Computed values

With HSE06, we obtain for trigonal In6AsN5 (P31m) a computed band gap of 0.43 eV.

Calculations on orthorhombic Pb2CSn (Ama2) (+1% (001) biaxial strain) with GGA-PBEsol yield a density of electronic states g(E) within roughly 0.2 eV on either side of the Fermi level of 0.342 states/eV per atom, a strain energy of 1.352 meV atom⁻¹ and an average in-plane stress (σxx + σyy)/2 (tensile > 0) of 1.019 GPa.

With PET-OMAD-S (machine-learned potential), we obtain for monoclinic Mg2SrBa3Si4O14 (Cm) (uniaxially strained by +3% along [010]) a mean atomic volume of 15.0 Å³/atom.

With GGA-PBEsol, we obtain for monoclinic AlGa4In3P8 (Pm) (+2.25% shear, axes [100] and [010]) an effective mass of electrons of 0.12 m₀.